DFT results

rev-vdW-DF2 predicts that a two-dimensional (2D) nanosheet of CF2Sc2 (R-3m, no. 166) (2 monolayers) has a valence band maximum below the vacuum level of 5.17 eV.

r2SCAN+D3(BJ)-ATM gives the (110) surface plane of AlInN4Sc2 (P4/mmm, no. 123) (8.9 Å slab) a valence band maximum below the vacuum level of 3.96 eV.